Calculated properties

Compound	System	Method	Remark	Result
amorphous Al2O3 on amorphous InGaZnO4	added S atom (bonded to 3 O at 1.51 to 1.61 Å; 2.3 Å into the amorphous InGaZnO4 from the interface) at an O vacancy with added S (charge +6; 2.3 Å into the amorphous InGaZnO4 from the interface) in a stack	HSE06 ΔSCF	atoms' shifts narrowly missed their lab check; one small model of the interface; includes a wider rearrangement of the stack; an unsure alignment; atoms move off their sites; the passivant doesn't stay bonded at the defect	S 2p3/2 core level to amorphous InGaZnO4 VBM energy separation (calibrated to one measured peak) 166.67 eV
bare a-Al2O3 surface	S atom (bonded to H and C, and to Al of the surface) of intact adsorbed EtSH, coverage 0.90 per nm²	HSE06 ΔSCF on r2SCAN+rVV10 geometries	its lab check passed, but had no case like this; one small patch, and a learned potential made the glass; at best metastable, as a reacted form is lower	S 2p3/2 core ionization energy (relative to the vacuum level of the surface with no adsorbate, calibrated using one experimental peak) 170.42 eV
Si(100)-(2×1), with one Cl on each dimer atom	S atom (in Cl2S, which has no bond to the surface; bonded to 2 Cl) of reacted SOCl2 (split into Cl2S (with no bond to the surface) and O (on Si)), coverage 0.85 per nm²	r2SCAN ΔSCF on r2SCAN+rVV10 geometries	its lab check passed, but had no case like this; other products may be lower; less sure, as electrons probably drifted into a level that the hole pulls down	S 2p3/2 core ionization energy (relative to the vacuum level of the surface with no adsorbate, calibrated using one experimental peak) 170.26 eV
α-cristobalite SiO2(101) with 2.4 OSiMe3 and 2.4 OH per nm²	S atom (in COS; bonded to C) of reacted COS (turned into C2H3OS (with CH3 from the slab, on Si)), coverage 0.61 per nm²	HSE06 ΔSCF on r2SCAN+rVV10 geometries	its lab check passed, but had no case like this; one of several forms of this termination; other products may be lower	S 2p3/2 core ionization energy (relative to the vacuum level of the surface with no adsorbate, calibrated using one experimental peak) 167.17 eV
am-HfO2 with a surface OH concentration of 6.7 per nm²	S atom (bonded to O and 2 Cl) of intact adsorbed SOCl2, coverage 0.84 per nm²	PBEsol ΔSCF on r2SCAN+rVV10 geometries	its lab check passed, but had no case like this; one small patch, and a learned potential made the glass; at best metastable, as a reacted form is lower; less sure, as electrons probably drifted into a level that the hole pulls down	S 2p3/2 core ionization energy (relative to the vacuum level of the surface with no adsorbate, calibrated using one experimental peak) 172.00 eV
Si0.5Ge0.5(100)-(2×1), with one H on each dimer atom	S atom (in F3S; bonded to 3 F, and to Ge of the surface) of reacted SF4 (split into F3S (on Ge) and F (on Si)), coverage 0.82 per nm²	HSE06 ΔSCF on r2SCAN+rVV10 geometries	its lab check passed, but had no case like this; one random arrangement of the alloy; other products may be lower; less sure, as electrons probably drifted into a level that the hole pulls down	S 2p3/2 core ionization energy (relative to the vacuum level of the surface with no adsorbate, calibrated using one experimental peak) 171.30 eV
bare GaAs (110) substrate	S atom (in F3S, which has no bond to the surface; bonded to 3 F) of reacted SF6 (split into F3S (with no bond to the surface) and 3 × F (on Ga)), coverage 0.74 per nm²	HSE06 ΔSCF on r2SCAN+rVV10 geometries	its lab check passed, but had no case like this; other products may be lower; less sure, as electrons probably drifted into a level that the hole pulls down; a charge-transfer final state, so the main line may lie higher; functionals disagree widely	S 2p3/2 core ionization energy (relative to the vacuum level of the surface with no adsorbate, calibrated using one experimental peak) 175.29 eV
clean (0001) surface of cobalt	S atom (bonded to 2 H, and to 2 Co of the surface) of intact adsorbed H2S, coverage 1.19 per nm²	r2SCAN ΔSCF on r2SCAN+rVV10 geometries	at best metastable, as a reacted form is lower	binding energy of the S 2p3/2 photoemission line (zero at the Fermi level, calibrated using one measured line) 164.02 eV